Computed values

the aqueous cleavage of the Si-Cl bond of SiCl2(OH)-Cl by OH⁻, 3 further explicit waters, etchant at 1 mol/L, associative path by LC-ωPBE-D3(BJ)/SMD//B3LYP-D4 (remark: this method missed its lab check) → Δ‡G at 25 °C (greatest increase from the reactants or any preceding local minimum) 74.6 kJ/mol, log10 of the pseudo-first-order Eyring rate constant per bond in s⁻¹ at 25 °C and 1 mol/L etchant -0.3
TaN (P-6m2), H migration by the interstitial mechanism by PBEsol on rescaled r2SCAN geometries (remark: not checked against measurements) → migration energy Em along [001] excluding zero-point energy 1.53 eV, diffusion barrier along [001] with r2SCAN zero-point correction 1.42 eV
homoepitaxial Ir adatom layer on Ir(111), slab area 1.03 × 10⁻¹⁴ cm² per cell by RPBE//rev-vdW-DF2 (remark: not checked against measurements) → adsorbate formation energy averaged over the layer, 1.0 nm⁻², taking Ir(s) as the zero of energy for Ir 1.72 eV, adsorbate formation energy averaged over the layer, 15.5 nm⁻², taking Ir(s) as the zero of energy for Ir -0.01 eV
amorphous InGaZnO4 (cooled at 3 K/ps), 24 In atoms, defect-free, quenched sample 4 by r2SCAN (remark: not checked against measurements; a learned potential made the glass) → SD over atoms of the In 1s chemical shift (initial state) 0.28 eV, most negative In 1s core-level binding-energy shift from the average (initial-state approximation) -0.49 eV, highest In 1s binding energy shift from the atoms' average in the initial-state approximation 0.50 eV
4H-SiC (No. 186), Ni interstitial defect, 4H polytype, charge +2, spin 1, about C3v symmetry, nucleus: Ni with 6 C at 2.08 to 2.26 Å and 6 Si at 2.15 to 2.56 Å, part of the defect and with the most spin by DD-PBE0 on HSE06 geometries (remark: not checked against measurements) → eQV_zz/h for ⁶¹Ni -0.05 MHz
polar orthorhombic ZrO2 (space group Pca2_1) with 3.12% of the cations replaced by Mg and 6.25% by Ta, fully relaxed, single Zr29Ta2MgO64 SQS by LDA (remark: not checked against measurements) → orientationally averaged ε∞ 5.50
gas-phase reaction WO(NMe2)4 → W(O)H(NMe2)3 + MeN=CH2 by transition-state theory on ωB97M(2)//PBE0-D3(BJ) (remark: not checked against measurements) → log10 of the HPL rate constant k∞ in s⁻¹ at 200 °C -4.9, log10 of the HPL rate constant k∞ in s⁻¹ at 300 °C -1.9, log10 of the HPL rate constant k∞ in s⁻¹ at 400 °C 0.3
α-cristobalite SiO2(101) with 4.9 single silanols per nm², etch step (*O)2ZrF2 + H2O(g) → (*O)ZrF2(OH)···*OH (H2O adding across the Zr-O back bond; once the site has reacted with 1 HF; Zr in place of the reacting Si atom; the site also has a dative bond to *OH), 1.63 nm² cell by transition-state theory on HSE06-D3(BJ)//r2SCAN+rVV10 (remark: r2SCAN+rVV10 missed its lab check on barriers) → log base 10 of the number of barrier crossings per second per open site from the gas at 250 °C and 1 Torr 3.3, log base 10 of the number of barrier crossings per second per open site from the gas at 600 °C and 1 Torr 3.0, log10 of the elementary-step rate constant in s⁻¹ from the adsorbed state at T = 25 °C 1.2, log10 of the elementary-step rate constant in s⁻¹ from the adsorbed state at T = 250 °C 6.1, log10 of the elementary-step rate constant in s⁻¹ from the adsorbed state at T = 600 °C 8.7
LiHg3 (No. 194), relaxed using the r2SCAN functional by PBEsol → a-axis ρ₀λ figure of merit in the constant-mean-free-path approximation 14.8 ×10⁻¹⁶ Ω m², c-axis ρ₀λ figure of merit in the constant-mean-free-path approximation 10.3 ×10⁻¹⁶ Ω m², ρλ (constant λ, from direction-averaged σ) 12.9 ×10⁻¹⁶ Ω m²
conversion of adsorbed Al(CH3)2Cl2 and adsorbed RuCl3 into adsorbed Ru(CH3)Cl3 and adsorbed Al(CH3)Cl2 on Al-terminated RuAl(100) by harmonic transition-state theory on optB88-vdW//rev-vdW-DF2 (remark: the same calculation in rev-vdW-DF2 missed its lab check on barriers; the barrier may be far too high, as the path may not begin at the reactant's lowest pose; only an estimate, as no saddle converged) → log10 of the reverse rate constant in s⁻¹ at 300 °C, per site at unit coverages -0.1
Sc (No. 194), CTB on (10-11) by r2SCAN (remark: rough) → dilatation normal to the fault plane 0.02 Å
tetragonal P42/nmc HfO2, coherent with the (101) plane of the polar phase at -1% biaxial strain, in its own most stable orientation by PBEsol (remark: the same calculation in r2SCAN+rVV10 missed its lab check) → relative energy (polar Pca2_1 film = 0) 78.7 meV per formula unit
freestanding (-111)-oriented monoclinic ZrO2 (P21/c) thin film with a thickness of 5 cation layers, 1 × (O → 2 F) per face per cell, cell area 44 Å² by r2SCAN+rVV10 (remark: not checked against measurements) → bond length averaged over cation layer 1 as counted from each of the two surfaces 2.135 Å, bond length averaged over cation layer 2 as counted from each of the two surfaces 2.145 Å, bond length averaged over cation layer 3 as counted from each of the two surfaces 2.143 Å
diamond cubic Si (Fd-3m), S on Si's site next to Sn on Si's site, charge 0, atom: Sn with 3 Si at 2.53 Å and 1 S at 2.63 Å, part of the defect by PBEsol ΔSCF on r2SCAN geometries (remark: such values missed their lab check, which had only other elements; one k-point can split like atoms by about 0.3 eV) → Sn 3d core-level shift with respect to Sn_Si in the 0 charge state 0.45 eV
H interstitial in an amorphous In-Zn mixed oxide (In:Zn = 1:5 by moles of metal), mean across sites by HSE06 (relaxed in HSE06) (remark: a learned potential made the glass; not checked against measurements; some of its traps are shallow in r2SCAN, and may ionise in a larger cell) → energy change from the hydride to a hydroxyl with two neighboring trapped electrons at charge -1 -0.20 eV
layered hexagonal phase of GaN with a boron cation fraction of 4.17%, constrained to stay flat, film constrained in plane to the (0001) net of the wurtzite phase, equibiaxial strain -1%, alloy modeled by one Ga46B2N48 SQS by PBEsol (remark: the same calculation in HSE06 missed its lab check) → computed band gap Eg (counting any defect levels) 2.17 eV